Simulation summary

[SCAN] monoclinic ordered Zn0.5Hg0.5Se (space group Cm) (remark: doubtful: it includes the strain energy of another functional's geometry): E_mix (ref. ZnSe and HgSe, both P63mc) = 22.22 meV per atom